Calculated properties

Calculations on Cmcm ZrSi2(010) on I4/mmm Ba3In2O6(001) with r2SCAN+rVV10 (remark: this method failed a lab check: work of separation) yield a work of separation of 1.73 J/m².